We ran MS2 on the (100) surface of HfSi4C5 (space group I-4) (10.6 Å film) (remark: doubtful: it includes the strain energy of another functional's geometry) and found that its surface formation energy is 3.67 J m-2.

When Zn substituting for In in InGa2AlO6 (space group R3) (1 in 4) is calculated with RPBE (remark: doubtful: it includes the strain energy of another functional's geometry), the substitution energy E_sub is 1.71 eV.

When a (010)-oriented surface of In₂Ga₂AlAs₅ (space group Cm, #8) (film 4.1 angstroms in thickness) is calculated with SCAN (remark: doubtful: it includes the strain energy of another functional's geometry), the surface formation energy is 0.53 J m-2.

When a (10-10)-oriented film of zinc selenide (thickness of about 10 Å, with substitution of the outermost Se by Te) is calculated with LDA, the ionization energy is 5.21 eV.